[optB86b-vdW] bilayer of GaSe-type Ga2SSe (S-Ga-Ga-Se from the bottom) on GaSe-type Ga2SSe (Se-Ga-Ga-S from the bottom) midway between AbbA BaaB and AbbA CbbC stacking, stacking listed bottom to top, anions in uppercase (remark: not checked against measurements; sensitive to the choice of valence shells): energy vs. the AbbA BaaB stacking = 13.51 meV per unit cell, distance from the top atomic plane of the lower layer to the bottom atomic plane of the upper layer = 3.213 Å